Computed values

ωB97X-D3(BJ) predicts that gaseous MoCl5(OSiMe3) (name: pentachloro(trimethylsiloxo)molybdenum) has a charge on the Mo atom from Hirshfeld population analysis (HPA) of 0.79 e, a least positive chlorine partial atomic charge (Hirshfeld) of -0.18 e, a most positive Hirshfeld charge on a single Cl atom of -0.15 e and a Hirshfeld charge of the trimethylsilanolate ligand of 0.05 e.